Computed values

According to harmonic transition-state theory on optB88-vdW//rev-vdW-DF2, the reaction Ni(CH2CHCH2)(Cp)* → Ni(CH2CHCH2)* + (Cp)* on Ni/Si-terminated NiSi(010) (axes b < a < c) (remark: the same calculation in rev-vdW-DF2 missed its lab check on barriers) has a log10 kf(200 °C) in s⁻¹ of 10.9 and a log10 of the backward rate constant in site⁻¹ s⁻¹ at 300 °C and unit coverages of -3.0.
At the rev-vdW-DF2 level, inward diffusion of Cl at the Si/Ti-terminated Ti5Si3(0001) surface (2.1 Cl atoms/nm², from its most stable site on the surface to that up to 2.15 Å deep) (remark: not checked against measurements) shows a zero-point-exclusive overall barrier height of 3.89 eV, a ZPE(TS) − ZPE(IS) of 0.01 eV and a frequency prefactor evaluated at 300 °C of 1.7e+12 s⁻¹.
At the r2SCAN ΔSCF on r2SCAN+rVV10 geometries level, a surface Ta atom (bonded to 10 Ta, and to C and O of the adsorbate; level with the adsorbate-free surface's top heavy atom; one of 4 alike) beside the adsorbed product of the step Ru(dmbd)(CO)3 → Ru(dmbd)(CO)2* + CO* (dmbd = 2,3-dimethylbutadiene) on clean Ta(110) surface (surface coverage 0.81 nm⁻²) (remark: its lab check passed, but had no case like this; the product may have lower forms) shows a Ta 4f7/2 binding energy (referenced to the Fermi level, calibrated to one measured line) of 22.24 eV, a XPS chemical shift of Ta 4f7/2 from the substrate component of 0.67 eV, a Ta 4f7/2 BE shift from the substrate line (initial-state part only) of 0.72 eV and a final-state relaxation term in BE(Ta 4f7/2) − BE(substrate Ta 4f7/2) of -0.05 eV.
At the harmonic transition-state theory on RPBE//rev-vdW-DF2 level, the reaction Ru(EtCp)(dmpd)* → Ru(dmpd)* + (EtCp)* on Ru(0001) precovered with 7.5 NH per nm² (1.59 nm² cell, dmpd: 2,4-dimethylpentadienyl) (remark: the layer has a lower arrangement that the search missed; DFT didn't follow the whole path; may be too fast, as any rise to the separated fragments isn't counted) shows a log10 of the probability of reaction per impinging gas molecule at 300 °C, provided the layer does not block it of -30.9.
According to ωB97M-V/SMD//B3LYP-D4, the cleavage of the Si–H bond in Si(SiH₃)F₂-H (Si cluster model) by aqueous NH₂O⁻ (3 added explicit waters, c(etchant) = 1 mol/L, along the associative path) (remark: this method missed its lab check) has a gas-phase electronic contribution to the activation free energy at 25 °C of 102.7 kJ/mol, an implicit solvation contribution to the free energy barrier at 25 °C of -37.1 kJ/mol, a ΔZPE term of the free-energy barrier ΔG‡ at 25 °C of -13.1 kJ/mol, a ΔH_therm contribution to ΔG‡(25 °C) of -3.1 kJ/mol and an entropic component of the activation free energy (−TΔS, 25 °C) of 10.2 kJ/mol.
According to r²SCAN, an In atom (bonded to 7 O; to 6 O without the defect; 3.33 Å from the defect) at an O vacancy with one H 6.0 Å away (charge -1; as H on metal; the missing O was bonded to 1 In and 2 Ga; the metals nearest to the vacant site are In at 2.0 Å, Zn at 2.3 Å, Ga at 2.5 Å, Ga at 3.0 Å and In at 3.1 Å) in amorphous In-Ga-Zn oxide (In:Ga:Zn = 2:3:1) (remark: not checked against measurements; a learned potential made the glass; it may ionize in a larger cell; metals trap two of the electrons, and in HSE06 such forms are almost never as stable as charge +1; without the cell's charged background, about 0.2 eV higher per unit of positive charge; with the core hole its sign may differ) has an initial-state In 1s core-level binding energy shift relative to the In average in the defect-free film of 0.06 eV and an In 1s binding energy shift without final-state effects, relative to the same atom in the absence of the defect of -0.08 eV.
According to r²SCAN, an In atom (neighbours O at 2.03, 2.09, 2.13 and 2.24 Å; nearest metal In at 2.90 Å; 2.02 Å from the defect) at an O vacancy with one H 3.4 Å away (charge 0; as H on metal; the missing O was bonded to 2 In and 1 Ga; the metals nearest to the vacant site are In at 2.0 Å, In at 2.1 Å, In at 3.4 Å, In at 3.5 Å and In at 3.7 Å) in a-InGaO (In:Ga = 3:1) (remark: a learned potential made the glass; this form is never the stable one in HSE06) has a s-channel spin population in the atom's projector augmented-wave sphere of 0.048 electrons, a l = 1 projected spin population in the atom's PAW augmentation sphere of 0.052 electrons and a d spin density integrated over the atom's PAW sphere of 0.014 electrons.
At the HSE level, Pb on Si's site in α-quartz SiO2 in P3221 (charge -1, spin 1/2, about C1 symmetry, nucleus: O with 2 Si at 1.59 to 1.60 Å, 4.52 Å from the atom with the most spin) shows a local p-channel spin population (PAW-sphere projection) of 0.007 electrons.
At the PBEsol ΔSCF on r2SCAN+rVV10 geometries level, a Hf atom (bonded to 3 N and C, and to 3 Mo of the surface) of intact adsorbed HfCp(NMe2)3 on clean Mo(110) surface (surface coverage 0.89 nm⁻²) (remark: its lab check passed, but had no case like this; partly dissociated, with a bond stretched by over 18%; its calibration, in a metal, may not carry over; less sure for a transition metal in a compound) shows a Hf 4f7/2 binding energy (referenced to the Fermi level, calibrated to one measured line) of 14.89 eV.
At the PBEsol ΔSCF on r2SCAN geometries level, a Ti atom (bonded to 3 O at 2.04 to 2.20 Å and 3 N at 2.07 to 2.14 Å; bonded to the added O; in the electrode's outer plane that the polarization points away from) at interstitial O (1.5 Å into the orthorhombic Hf0.5Zr0.5O2 from the electrode's outer plane that the polarization points away from) in a stack of orthorhombic Hf₀.₅Zr₀.₅O₂ thin film between (111)-oriented TiN electrodes, with 5.6 additional oxygen atoms per square nanometer (remark: atoms' shifts narrowly missed their lab check; one small model of the interface; the oxide has a head-to-head domain wall; includes a wider rearrangement of the stack; atoms move off their sites) shows a Ti 2p core-level shift (CLS) referenced to the same atom in the defect-free cell of 0.06 eV, a Ti 2p ΔBE, initial-state part (with defect minus without, same atom) of 0.07 eV and a final-state (screening) contribution to the Ti 2p binding energy shift relative to the same atom in the defect-free structure of -0.01 eV.
According to r2SCAN+rVV10//rev-vdW-DF2, the reaction Ir(hfac)(CO)2(g) + 5 NH3(g) → Ir(s) + 2 CO2(g) + 5 HCN(g) + 5/2 H2(g) + 6 HF(g) (hfac: hexafluoroacetylacetonate) (remark: this method missed its lab check, putting depositions too far uphill) has a reaction energy without zero-point or thermal corrections of 7.06 eV, a ΔrG at 200 °C, pi = 1 bar for every gas of -0.71 eV, a ΔrG at 300 °C, pi = 1 bar for every gas of -2.08 eV and a ΔrG at 400 °C, pi = 1 bar for every gas of -3.47 eV.
According to RPBE//rev-vdW-DF2, the reaction WCl6* + H* → WCl5* + HCl* on W(110) (remark: only an estimate, as no saddle converged; further bonds break past the saddle) has an activation energy relative to the separately adsorbed reactants of 0.42 eV.
At the LAK on r2SCAN geometries level, a Zn atom (bonded to 4 O at 1.97 to 2.06 Å) in amorphous indium gallium zinc oxide with an atomic ratio of In:Ga:Zn = 2:1:3 (defect-free, melt-quenched sample 4) (remark: such values missed their lab check; a learned potential made the glass) shows a ⁶⁷Zn C_Q of -10.8 MHz.
According to transition-state theory on rev-vdW-DF2 on r2SCAN+rVV10 geometries, one Si atom on unsupported monolayer graphene containing a six-atom ring vacancy with substitutional O at its 6 edge sites (remark: not checked against measurements; bonds of the sheet break open; assumes that the spin changes freely; rough, by a factor of ten or more; no tunnelling) has a log10 of the rate constant in s⁻¹ for crossing the barrier through the sheet from the landing site at 25 °C of -33.8 and a log10 of the rate constant in s⁻¹ for crossing the barrier through the sheet from the landing site at 400 °C of -7.7.
At the HSE level, Ce_Sr in Aurivillius-phase SrBi₂Ta₂O₉ in Cmc2₁ (remark: less sure for a partly filled d or f shell; the host's gap is unsure; not checked against measurements) shows a (2+/+) CTL above the VBM of 1.62 eV and a (2+/+) CTL below the CBM of 2.14 eV.
At the DD-PBE0 on HSE06 geometries level, vanadium (V, which isn't a vacancy) on C's site in C in Fd-3m (charge -1, spin 1, about Td symmetry, nucleus: C with 4 C at 1.54 to 1.56 Å, 2.95 Å from the atom with the most spin, mean of 12 alike) shows an isotropic ¹³C hyperfine coupling constant of 0.18 MHz, a b(¹³C) (where A∥ = a + 2b) of 0.73 MHz and an atomic spin population (Voronoi partitioning) of 0.002 electrons.
At the LAK ΔSCF on r2SCAN geometries level, an O atom (of a hydroxyl; neighbours Zn at 1.97 Å (which has 4 O), Zn at 2.07 Å (4 O), Zn at 2.08 Å (4 O); H at 0.973 Å; 0.97 Å from the defect) at interstitial H (charge +1; as a hydroxyl; nearest metals Zn at 2.5 Å, Zn at 2.5 Å, Zn at 2.5 Å, Zn at 2.8 Å and Zn at 2.8 Å) in a-GaZnO (Ga:Zn = 1:2) (remark: a learned potential made the glass; without the cell's charged background, about 0.2 eV higher per unit of positive charge) shows an O 1s core-level shift (CLS) from the mean O binding energy in the pristine film of 2.43 eV.
At the PBEsol on r2SCAN geometries level, an extra Sb atom in amorphous Ti38B25N37 (relaxed from the largest voids, mean over sites) (remark: not checked against measurements; a learned potential made the glass) shows an E_sol (ref. bulk Sb) of 1.60 eV.
At the HISS level, interstitial H in amorphous In-Sc oxide (In:Sc = 5:1) (remark: a learned potential made the glass; not checked against measurements; some of its traps are shallow in r2SCAN, and may ionise in a larger cell) shows a standard deviation of the ε(+1/-1) transition level across defect sites of 0.25 eV and a SD of the (+1/-1) CTL over sites, with any downhill hop taken in both charge states of 0.28 eV.
At the RPBE//rev-vdW-DF2 level, the elementary step CC(O)CHC(O)O* + * → OC(O)CHCO* + C* on Pt(111) shows an energy barrier for the surface reaction from the adsorbed initial state of 0.51 eV.
According to r2SCAN molecular dynamics, one impact of a neutral 50 eV Ar atom on β-phase Si₃N₄(0001), clean and reconstructed (incidence: normal, impact parameters: 1.78 Å (N, 0.8 Å deep) and 0.46 Å (Si, 1.9 Å deep), slab temperature: 0 K, depth origin: topmost host atom, positive downward) (remark: one trajectory, not a mean) has a projectile kinetic energy at 0.8 fs of 50.03 eV, a projectile kinetic energy at 5 fs of 49.89 eV, a projectile kinetic energy at 9.2 fs of 48.92 eV, a projectile kinetic energy at 13.5 fs of 45.23 eV, a projectile kinetic energy at 18.1 fs of 32.09 eV and a projectile kinetic energy at 20.3 fs of 19.37 eV.
At the r²SCAN level, Ni_Mg in magnesium oxide MgO (spin state with total moment 2 μB for defect charge 0 and 1 μB for defect charge -1) (remark: such values missed their lab check) shows a structural relaxation energy of the q = 0 state from the atomic positions of the q = -1 state of 1.33 eV, a Huang–Rhys factor S for relaxation in charge state 0 from the geometry of charge state -1 of 19, an effective mode energy in charge state 0, one-dimensional 0/-1 configuration coordinate of 65 meV, an effective mode energy in charge state -1, one-dimensional 0/-1 configuration coordinate of 65 meV and a PL band width W(0 K) for hole capture by the -1 state of 0.72 eV.
According to GGA-PBEsol, CoFe in Pm-3m (in tension along [111], other stresses relaxed) has a volumetric strain at a tensile strain of 1% of 0.6 %, a volumetric strain at a tensile strain of 2.5% of 1.4 %, a volumetric strain at a tensile strain of 5% of 2.7 %, a volumetric strain at a tensile strain of 7.5% of 4.1 %, a volumetric strain at a tensile strain of 10% of 5.3 % and a volumetric strain at a tensile strain of 12.5% of 6.6 %.
According to HSE, an O vacancy near the interface of orthorhombic HfO₂(100) on amorphous Al₂O₃ (depth 5.8 Å in o-HfO₂ (from interface 2), 3-fold Hf-coordinated site) (remark: one site in one model; this method missed its lab check; includes rebonding) has a mass-weighted distortion ΔQ (0/-2) of 8.1 amu^½ Å.